Computed values

Task: estimate the DFT (PBEsol) result for LiNa₂Te₃(1 0 0) in #63 (14.1 Å thick layer).
Answer: average nearest-neighbor distance 3.016 Å, distance between the top and bottom atomic planes of the slab 11.39 Å and shortest interatomic contact 2.964 Å